ordered Sr₀.₂₅Ca₀.₇₅Se₂ [P2] by HSE06 hybrid DFT → alloy formation enthalpy from the C2/c parent compounds SrSe₂ and CaSe₂ 3.830 meV/atom